First-principles data

LDA predicts that MgScCu2 intermetallic (P63/mmc, #194) has a DOS near EF (about ±0.2 eV) of 0.749 states/eV per atom.

LAK predicts that Ta2CrRu intermetallic (Fm-3m, #225) has a DOS near EF (about ±0.2 eV) of 0.208 states/eV per atom and a Fermi velocity averaged over the Fermi surface of 4.123 10⁵ m/s.

PBEsol gives K2ZrRuO6 (potassium zirconium ruthenium oxide) (Amm2, #38) a DOS near EF (about ±0.2 eV) of 0.292 states/eV per atom, an arithmetic mean of the Voigt and Reuss shear moduli of 34.03 GPa, a polycrystalline Young's modulus (Hill) of 85.71 GPa, a νH of 0.259, a polycrystalline longitudinal sound velocity of 5.120 km s⁻¹ and a transverse elastic wave velocity in the polycrystal of 2.919 km s⁻¹.

mBEEF gives RuPt3 intermetallic (P4/mmm, #123) a DOS near EF (about ±0.2 eV) of 1.188 states/eV per atom.

vdW-DF-cx predicts that TiV2Au intermetallic (F-43m, #216) (lattice parameters set to TiV2Ir values) has a DOS near EF (about ±0.2 eV) of 1.181 states/eV per atom and a Fermi velocity averaged over the Fermi surface of 2.342 10⁵ m/s.

vdW-DF3-opt2 gives YTi2Ga4 intermetallic (I4/mmm, #139) (remark: doubtful: the average over energy may be far from the value at the Fermi level itself, and can even change the other way) a DOS near EF (about ±0.2 eV) of 0.783 states/eV per atom.

HISS gives fluorite-type LaH2 (Fm-3m, #225) (+3% (110) biaxial strain, out-of-plane dimension fixed) a DOS near EF (about ±0.2 eV) of 0.252 states/eV per atom, a Fermi velocity averaged over the Fermi surface of 6.485 10⁵ m/s, an energy relative to the unstrained structure of 13.49 meV atom⁻¹ and an average in-plane stress (tensile positive) of 4.514 GPa.

PBEsol gives WCoPt intermetallic (Imm2, #44) (+2% uniaxial deformation along [010]) a DOS near EF (about ±0.2 eV) of 0.817 states/eV per atom, a Fermi velocity averaged over the Fermi surface of 3.919 10⁵ m/s, an energy relative to the unstrained structure of 3.600 meV atom⁻¹ and a longitudinal stress in uniaxial tension (+) or compression (−) of 4.363 GPa.

LDA predicts that MoP (molybdenum phosphide) (P-6m2, #187) has a DOS near EF (about ±0.2 eV) of 0.382 states/eV per atom and a Fermi velocity averaged over the Fermi surface of 6.342 10⁵ m/s.

r²SCAN predicts that Ti3NbC2N2 (Pmm2, #25) has a DOS near EF (about ±0.2 eV) of 0.346 states/eV per atom, a spin polarization around the Fermi energy of 3.99 % and a maximum atom-resolved spin moment of 0.529 μB.

vdW-DF-cx gives PdAu2Zn2 (R-3m) (at 4.5 GPa) a DOS near EF (about ±0.2 eV) of 0.216 states/eV per atom.

r²SCAN gives Ca2Si3 (calcium silicide) (C2/m, #12) (remark: doubtful) a DOS near EF (about ±0.2 eV) of 0.345 states/eV per atom.

PBEsol predicts that Hf3In intermetallic (Pm-3n, #223) has a DOS near EF (about ±0.2 eV) of 0.861 states/eV per atom, an arithmetic mean of the Voigt and Reuss shear moduli of 61.35 GPa, a polycrystalline Young's modulus (Hill) of 156.5 GPa, an elastic stiffness constant C11 of 236.5 GPa, an elastic stiffness constant C12 of 55.69 GPa and an elastic stiffness constant C44 of 47.11 GPa.

PBEsol gives SrScIr4 intermetallic (F-43m, #216) a DOS near EF (about ±0.2 eV) of 0.909 states/eV per atom, an arithmetic mean of the Voigt and Reuss shear moduli of 61.36 GPa, a polycrystalline Young's modulus (Hill) of 167.0 GPa, an elastic stiffness constant C11 of 258.7 GPa, an elastic stiffness constant C12 of 170.6 GPa and an elastic stiffness constant C44 of 76.65 GPa.

HSE06 predicts that ZnZr2Ti intermetallic (P4/mmm, #123) has a DOS near EF (about ±0.2 eV) of 0.906 states/eV per atom and a Fermi velocity averaged over the Fermi surface of 3.271 10⁵ m/s.

r²SCAN predicts that CaAuAl intermetallic (P-62m, #189) has a DOS near EF (about ±0.2 eV) of 0.537 states/eV per atom.

PBEsol gives HfPtNiIn intermetallic (F-43m, #216) a DOS near EF (about ±0.2 eV) of 0.628 states/eV per atom, a Fermi velocity averaged over the Fermi surface of 4.539 10⁵ m/s, an arithmetic mean of the Voigt and Reuss shear moduli of 39.44 GPa, a polycrystalline Young's modulus (Hill) of 110.1 GPa, an elastic stiffness constant C11 of 195.3 GPa and an elastic stiffness constant C12 of 166.4 GPa.

r²SCAN gives SrPt3P (I4mm) a DOS near EF (about ±0.2 eV) of 0.693 states/eV per atom, a directionally averaged bare plasma frequency of 3.733 eV, an unscreened plasma energy in the basal plane of 3.497 eV, an unscreened plasma frequency along c of 4.166 eV, a direction-averaged ρλ of 12.79 10⁻¹⁶ Ω m² and a ρ0λ within the basal plane of 14.54 10⁻¹⁶ Ω m².

r2SCAN-L predicts that AlZr2Sn intermetallic (I4/mmm, #139) has a DOS near EF (about ±0.2 eV) of 0.571 states/eV per atom and a Fermi velocity averaged over the Fermi surface of 5.749 10⁵ m/s.

HSE06 gives NbSe2 (P63/mmc) a DOS near EF (about ±0.2 eV) of 0.540 states/eV per atom.

PBEsol gives MgPt3In2 intermetallic (P-3m1, #164) a DOS near EF (about ±0.2 eV) of 0.367 states/eV per atom, an elastic stiffness constant C11 of 207.7 GPa, an elastic stiffness constant C12 of 131.9 GPa, an elastic stiffness constant C13 of 104.9 GPa, an elastic stiffness constant C33 of 258.8 GPa and an elastic stiffness constant C44 of 13.89 GPa.

r²SCAN gives VMnIrPt intermetallic (Pmmm, #47) (remark: doubtful) a DOS near EF (about ±0.2 eV) of 0.832 states/eV per atom, a Fermi velocity averaged over the Fermi surface of 3.208 10⁵ m/s, a spin polarization around the Fermi energy of -25.32 %, an arithmetic mean of the Voigt and Reuss shear moduli of 111.6 GPa, a polycrystalline Young's modulus (Hill) of 282.7 GPa and a maximum atom-resolved spin moment of 3.644 μB.

LDA (VWN) predicts that Mo2PtRh intermetallic (Cmmm, #65) has a DOS near EF (about ±0.2 eV) of 0.755 states/eV per atom and a Fermi velocity averaged over the Fermi surface of 4.581 10⁵ m/s.

HSE06 gives TaPd2Ni intermetallic (P4/mmm, #123) a DOS near EF (about ±0.2 eV) of 0.564 states/eV per atom, a spin polarization around the Fermi energy of 83.08 % and a maximum atom-resolved spin moment of 0.473 μB.